{"compound": "ordered PbS0.8Se0.2", "space_group": "I4/mmm, no. 139", "method": "DFT (LDA)", "remark": "doubtful: it includes the strain energy of another functional's geometry", "enthalpy of formation [eV atom⁻¹]": -0.6}
{"compound": "Hf5FeS6", "space_group": "P-31m, no. 162", "method": "DFT-r2SCAN", "remark": "not the ground state", "enthalpy of formation [eV atom⁻¹]": -1.4}
{"compound": "Ba6Co2NiGe3", "space_group": "Cm", "method": "PET-OMat-S (machine-learned potential)", "enthalpy of formation [eV atom⁻¹]": -0.2}
{"compound": "Ag5H4F", "space_group": "R-3m, no. 166", "method": "SCAN", "remark": "doubtful: it includes the strain energy of another functional's geometry", "enthalpy of formation [eV atom⁻¹]": 0.0}
{"compound": "Cd2ZnS2Te", "space_group": "P3m1, no. 156", "method": "DFT-PBEsol", "enthalpy of formation [eV atom⁻¹]": -0.5}
{"compound": "Cu2InGaSeS3", "space_group": "Cm", "method": "DFT-PBEsol", "enthalpy of formation [eV atom⁻¹]": -0.5}
{"compound": "IrGe2", "space_group": "Pnnm, no. 58", "method": "DFT (LDA)", "enthalpy of formation [eV atom⁻¹]": -0.2}
{"compound": "AgCuIn2Te4", "space_group": "I-42m, no. 121", "method": "DFT (LDA)", "enthalpy of formation [eV atom⁻¹]": -0.1}